Simulation summary

[r²SCAN+rVV10] methylated a-SiO₂ representing SiOCH, with surface densities of 2.8 nm⁻² for Si-CH₃ and 1.4 nm⁻² for OH, reaction O-H* + Si2Cl6 → O-Si(SiCl3)Cl2* + HCl, 1.45 nm² cell (remark: not checked against measurements; one patch of a glass that a learned potential made; the slab may have a lower form): reaction energy (from the separated reactants to the adsorbed products) = -0.75 eV, reaction energy (from the separated reactants to the separated products) = -0.60 eV, desorption energy of the gaseous product = 0.15 eV